* Ca4GaSb in P4/mmm: PET-MAD-S 1.6 (machine-learned potential) elastic stiffness c44 14.22 GPa, Poisson's ratio (Hill) 0.275, longitudinal sound velocity v_l (polycrystalline) 4.355 km s⁻¹, polycrystalline transverse sound velocity 2.428 km s⁻¹, Debye temperature from elastic constants 249.0 K
* TiZrGe2Si2 in F222: hybrid DFT (HSE06) calculated bandgap energy 0.00 eV
* CdHg4Zn3Te8 in R3m: r2SCAN+D3(BJ) (remark: doubtful: the gap is so narrow that the bands may be inverted) electron effective mass m* 0.03 m₀
* SrMgAl3 in I-4m2: PET-MAD-S 1.6 (machine-learned potential) elastic stiffness c44 41.54 GPa, Poisson's ratio (Hill) 0.205, longitudinal sound velocity v_l (polycrystalline) 5.795 km s⁻¹, polycrystalline transverse sound velocity 3.530 km s⁻¹, Debye temperature from elastic constants 404.8 K
* PtTe5 in P-1: DFT-PBEsol calculated bandgap energy 0.00 eV
* CaAg5 in F-43m: mBEEF formation energy -0.21 eV/atom
* ordered Sr0.75Ca0.25O in Pm-3m, +0.5% strain applied along the [001] axis: hybrid DFT (HSE06) calculated direct gap E_g,dir 4.827 eV, strain energy 0.144 meV per atom, σ (uniaxial, tension positive) 0.791 GPa
* Ba2In3Si in Amm2: vdW-DF2 cell volume per atom 37.1 Å³/atom